Calculated properties

At the r2SCAN level, Ni9RuAl2 (P4/mmm) shows a bulk elastic modulus of 204 GPa.
At the r2SCAN+U level, beta-MnB4O7 shows a bulk modulus divided by modulus of rigidity of 1.78, a longitudinal sound velocity v_L of 10.2 km s⁻¹, a shear wave velocity of 5.80 km s⁻¹, a Debye sound velocity v_D of 6.45 km s⁻¹, a T_D of 966 K and a minimum lattice thermal conductivity of 3.1 W/m·K.
According to r2SCAN, tetragonal Fe2 Rh3 Zn1 (P4/mmm, no. 123) has a reflectivity for light of wavelength 450 nm of 60 %, a reflectivity for light of wavelength 550 nm of 61 %, a reflectivity for light of wavelength 633 nm of 59 % and a reflectivity for light of wavelength 650 nm of 59 %.
According to r2SCAN, monoclinic C6 Cs2 Fe1 K1 N6 (P21/c, no. 14) has a valence band edge splitting ΔE_v between spin channels of 0.60 eV and a conduction band edge splitting ΔE_c between spin channels of 3.18 eV.
According to r2SCAN+rVV10, La4RuTe3 (P2/c) has an average volume per atom of 32.9 Å^3/atom.
According to r2SCAN, orthorhombic Ca1 Ni2 Si1 (Pmmn, no. 59) has a formation energy per atom of -0.55 eV per atom.
According to r2SCAN, orthorhombic Hf1 Zr4 (Imma, no. 74) has a Hf 5d projected DOS at the Fermi level (states/eV per Hf atom) of 0.90 and a Zr 4d projected DOS at the Fermi level (states/eV per Zr atom) of 0.93.
At the r2SCAN+U level, Na5Np3O12 (P-62m) shows a magnetization of 0.042 T and a spin polarization at the Fermi level of -100 %.
According to r2SCAN, Pt2AuZn (P4/mmm) has a worst-axis ρ_0λ of 10.5 ×10⁻¹⁶ Ω m².
According to r2SCAN+U, ZnTiMo(PO4)3 (R3c) has an average volume of zinc atoms by Bader partitioning of 10.3 Å^3, an average volume of titanium atoms by Bader partitioning of 7.1 Å^3, an average volume of molybdenum atoms by Bader partitioning of 12.1 Å^3, an average volume of phosphorus atoms by Bader partitioning of 2.8 Å^3 and an average volume of oxygen atoms by Bader partitioning of 15.3 Å^3.
According to r2SCAN+rVV10, tetragonal Pt1 Te4 Y5 (I4/mmm, no. 139) has a bulk elastic modulus of 69 GPa.
At the r2SCAN level, tetragonal Cu1 Ga1 Ge1 Zr1 (P4/nmm, no. 129) shows an average net Bader charge per Zr atom of 1.47 e, an average net Bader charge per Cu atom of -0.23 e, an average net Bader charge per Ga atom of -0.41 e and an average net Bader charge per Ge atom of -0.83 e.
According to r2SCAN, La2NHTe (I-4m2) has a magnitude of e²qQ/h at the N site of 0.092 MHz, a highest N NQR frequency of 0.069 MHz, a H-site V_zz of 0.00 ×10²¹ V/m², a Te-site V_zz of 3.89 ×10²¹ V/m² and an asymmetry parameter of the electric field gradient at Te of 0.00.
According to r2SCAN+rVV10, HgZn3Te4 (Pmn21) has a bulk modulus divided by modulus of rigidity of 2.34, a longitudinal sound velocity v_L of 3.50 km s⁻¹, a shear wave velocity of 1.83 km s⁻¹, a Debye sound velocity v_D of 2.04 km s⁻¹, a T_D of 197 K and a minimum lattice thermal conductivity of 0.42 W/m·K.
At the r2SCAN level, ScAl8 (I4/mmm) shows an abs. cross section per particle volume (small sphere in water, 400–700 nm) of 6.2 μm²/μm³ and an abs. cross section per particle volume (small sphere in water, 700–1350 nm) of 1.7 μm²/μm³.
At the r2SCAN level, Ti2AgAu (Pmma) shows an absorptive part of the interband relative permittivity at 3 eV of 17 and an absorptive part of the interband relative permittivity at 5 eV of 12.